compound, symmetry, system, theory, computed bandgap [eV]
Si2GeP3, -, 2D slab, HSE06@PBE, 2.5
Ca2Pb3Sn3, "P-4m2, no. 115", -, RPBE, 0.0
HfMoAs4, Cm, "(010) surface, 10.1 Å film", RPBE, 0.0
Cd2ZnSSe2, Cm, "(010) surface, 6.3 Å film", HSE06@PBE, 2.5